Computed values

| formula | case | functional | result |
|---|---|---|---|
| the transition state of the gas-phase protolysis WO2(CH3O)Cl + CH3OH → WO2(CH3O)2 + HCl | singlet path | ωB97X-D3(BJ) | breaking tungsten–chlorine bond distance 2.84 Å; Mayer bond order of the scissile tungsten–chlorine bond 0.32; breaking hydrogen–oxygen bond distance 1.30 Å; Mayer bond order of the scissile hydrogen–oxygen bond 0.30; r_W–O (forming bond) 1.99 Å; Mayer bond order of the forming W-O bond 0.73 |
| encounter complex of the gas-phase protolysis WO2Cl2 + (CH3)3CNH2 → WO2((CH3)3CNH)Cl + HCl | S = 0 | ωB97X-D3(BJ) | interatomic distance R(W-Cl) for the bond cleaved during the reaction 2.36 Å; MBO of the W–Cl bond that breaks in the reaction 0.89; interatomic distance R(H-N) for the bond cleaved during the reaction 1.02 Å; MBO of the H–N bond that breaks in the reaction 0.95; W–N distance (bond formed in the reaction) 2.27 Å; Mayer bond order of the W–N bond formed in the reaction 0.47 |
| gas-phase reaction WCl5 + PH3 → W(PH2)Cl4 + HCl | - | ωB97X-D3(BJ) | first reactant's reacting W–Cl bond length 2.30 Å; BO_Mayer(W–Cl) of the reacting bond in reactant 1 1.10; Hirshfeld stockholder charge of the first reactant's tungsten atom 0.51 e; length of the reacting H–P bond in the second reactant 1.42 Å; Mayer bond order of the reacting H-P bond in the second reactant 0.98 |
| reactant adduct in the vapor-phase ligand-exchange step WH2(O)Cl2 + BH3 → WH3(O)Cl + BH2Cl | S = 0 | ωB97X-D3(BJ) | interatomic distance R(W-Cl) for the bond cleaved during the reaction 2.32 Å; MBO of the W–Cl bond that breaks in the reaction 1.04; interatomic distance R(B-H) for the bond cleaved during the reaction 1.27 Å; MBO of the B–H bond that breaks in the reaction 0.65; W–H distance (bond formed in the reaction) 2.00 Å; Mayer bond order of the W–H bond formed in the reaction 0.29 |
| saddle point for the gas-phase WO2Cl2 + SiHCl3 → WO2(SiCl3)Cl + HCl silylation reaction | via the spin-singlet route | ωB97X-D3(BJ) | breaking tungsten–chlorine bond distance 2.56 Å; Mayer bond order of the scissile tungsten–chlorine bond 0.52; breaking hydrogen–silicon bond distance 1.94 Å; Mayer bond order of the scissile hydrogen–silicon bond 0.23; r_W–Si (forming bond) 2.70 Å; Mayer bond order of the forming W-Si bond 0.60 |
| the gas-phase ligand exchange WO2Cl2 + SiH2Cl2 → WH(O)2Cl + SiHCl3 | - | ωB97X-D3(BJ) | first reactant's reacting W–Cl bond length 2.25 Å; BO_Mayer(W–Cl) of the reacting bond in reactant 1 1.09; Hirshfeld stockholder charge of the first reactant's tungsten atom 0.78 e; length of the reacting Si–H bond in the second reactant 1.47 Å; Mayer bond order of the reacting Si-H bond in the second reactant 0.94; Hirshfeld partial charge on the Si atom of the second reactant 0.35 e |
| first-order saddle point on the gas-phase protolysis pathway from WCl2I3 + HI to WClI4 + HCl | doublet pathway | ωB97X-D3(BJ) | breaking tungsten–chlorine bond distance 2.50 Å; Mayer bond order of the scissile tungsten–chlorine bond 0.68; breaking hydrogen–iodine bond distance 1.79 Å; Mayer bond order of the scissile hydrogen–iodine bond 0.60; r_W–I (forming bond) 2.88 Å; Mayer bond order of the forming W-I bond 0.59 |